First-principles data

With r2SCAN+rVV10, we obtain for Ag3TaSe2S2 [Cmm2] a V/N of 28.0 Å³ per atom. With r²SCAN, we obtain for NbFeRuAl [F-43m] (remark: without LO-TO splitting) an ω_max(Γ) of 324 cm-1. Calculations on Sr2MnSbO6 [I4/m] (at 600 K) with r2SCAN+U yield a median free path of the heat carriers of 7.6 nm, a median speed of heat-carrying phonons of 3.0 km s⁻¹ and a median relaxation time of heat-carrying phonons of 2.4 ps. With r²SCAN, we obtain for Ba2LaF6 [Immm] (remark: without LO-TO splitting) an ω_max(Γ) of 351 cm-1.